Computed values

With r²SCAN+SOC, we obtain for Cs2KAsO4 [P21/m, no. 11] a magnitude of the valence-band spin splitting of 0.00 meV, a valence-band spin-splitting constant of 0.00 eV Å, a conduction-band spin splitting Δc of 0.00 meV and a spin-splitting coefficient αCB of 0.00 eV Å.

Calculations on Tl4USe5 [I4/m, no. 87] with r²SCAN+SOC yield a magnitude of the valence-band spin splitting of 0.00 meV, a valence-band spin-splitting constant of 0.00 eV Å, a conduction-band spin splitting Δc of 0.00 meV and a spin-splitting coefficient αCB of 0.00 eV Å.

Calculations on AcZn3N3 [P63/m, no. 176] with r²SCAN+SOC yield a magnitude of the valence-band spin splitting of 0.00 meV, a valence-band spin-splitting constant of 0.00 eV Å, a conduction-band spin splitting Δc of 0.00 meV and a spin-splitting coefficient αCB of 0.00 eV Å.

Calculations on C18H24I2 [P-1, no. 2] with r²SCAN+SOC yield a magnitude of the valence-band spin splitting of 0.00 meV, a valence-band spin-splitting constant of 0.00 eV Å, a conduction-band spin splitting Δc of 0.00 meV and a spin-splitting coefficient αCB of 0.00 eV Å.